Calculations on La8As2Te4SeS [C2/m] with hybrid DFT (HSE06) yield an atomic volume of 30.8 Å3/atom.